According to DFT-r2SCAN, RhF3 (space group R-3c) has an εs of 6.7.
At the DFT-r2SCAN level, BaPbNb2N2O4 (space group I4mm) shows an atomic volume of 14.6 A^3/atom.
According to DFT-PBEsol, CsKLi2ZrS4 (space group P2) has a hole effective mass (harmonic mean over directions) of 1.247 m_0.
According to r2SCAN+D3(BJ)-ATM, SrTa2O6 (space group C2/m) has an E_form of -3.26 eV/atom.